Calculated properties

PbTiBa2O6 (space group P4mm)
functional: MACE-MPA-0 (machine-learned potential)
cell volume per atom: 15.0 Å³/atom